{"compound": "ErOsIr", "space_group": "Imma", "system": "(001) surface", "method": "r2SCAN meta-GGA", "vacuum work function [eV]": 4.10}